Computed values

crystal  space group  functional  formation enthalpy [eV/atom]
Pd4MnPt5Ni4  Amm2  MACE-MPA-0 (machine-learned potential)  -0.11